PBEsol run on Cu4PtAl5 (P4/mmm) finished: ΔEf = -0.34 eV/atom
r2SCAN run on CrMnF6 (R-3, No. 148) finished: ΔEf = -2.92 eV/atom
HSE06 run on Ca2Ir3Sn (R-3m, No. 166) (remark: doubtful: it includes the strain energy of another functional's geometry) finished: ΔEf = -0.51 eV/atom
PBEsol run on LaCu6As2 (P4/mmm, No. 123) finished: ΔEf = -0.35 eV/atom
vdW-DF2 run on RhCo6Pd (P-6m2, No. 187) finished: ΔEf = 0.02 eV/atom
AM05 run on Mg2PbHg4Te7 (R3m) (remark: doubtful: it includes the strain energy of another functional's geometry) finished: ΔEf = -0.36 eV/atom
SOGGA11 run on InAl3PSb3 (Pmm2, No. 25) finished: ΔEf = -0.22 eV/atom
MS-PBEl run on CsRbAuBr4 (Pmmm, No. 47) (remark: doubtful: it includes the strain energy of another functional's geometry) finished: ΔEf = -1.13 eV/atom
PET-OMat-S (machine-learned potential) run on CoNiAl2 (Pmma, No. 51) finished: ΔEf = -0.62 eV/atom
LDA run on C3H6Te (P2_1/c, No. 14) (remark: doubtful: it includes the strain energy of another functional's geometry) finished: ΔEf = 0.03 eV/atom
vdW-DF2 run on Cr3Au5 (Cmmm, No. 65) (remark: not the ground state; doubtful: it includes the strain energy of another functional's geometry) finished: ΔEf = 0.34 eV/atom
r2SCAN run on ZrOsCoGa (F-43m, No. 216) finished: ΔEf = -0.37 eV/atom
r2SCAN+rVV10 run on TaW2Se4Te2 (P3m1, No. 156) finished: ΔEf = -0.46 eV/atom
PBEsol run on perovskite-type Mn4C (remark: doubtful) finished: ΔEf = -0.05 eV/atom
MACE-MPA-0 (machine-learned potential) run on GdScO3 (P6_3/mmc, No. 194) finished: ΔEf = -3.65 eV/atom
MACE-MPA-0 (machine-learned potential) run on LuNi2Al5 (Immm) finished: ΔEf = -0.54 eV/atom
r2SCAN run on Hf2ScN (R3m, No. 160) finished: ΔEf = -0.99 eV/atom
OFR2 run on WTiSe4 (Cmmm, No. 65) finished: ΔEf = -0.60 eV/atom
LDA run on MnRuSe2 (P-4m2, No. 115) finished: ΔEf = -0.19 eV/atom
r2SCAN+rVV10 run on Co2CuSn (Fm-3m, No. 225) finished: ΔEf = 0.19 eV/atom
PET-OMat-S (machine-learned potential) run on Ru3Zn2Sn (P-3m1) finished: ΔEf = 0.05 eV/atom
PBEsol run on wurtzite-stannite Cu2ZnGeSe4 finished: ΔEf = -0.33 eV/atom
SOGGA run on Hf3Ir (Pm-3n, No. 223) finished: ΔEf = -0.44 eV/atom
TPSS run on Ag5GaAs (P4/mmm, No. 123) finished: ΔEf = 0.08 eV/atom